r²SCAN gives YNi5Ge3 (space group Pnma) a (ρλ)_max (worst transport axis) of 38.4 ×10⁻¹⁶ Ω m².

r²SCAN gives Zr4N3S (space group P63/mmc) a first-neighbor distance r(Zr–N) of 2.27 Å and a first-neighbor distance r(Zr–S) of 2.64 Å.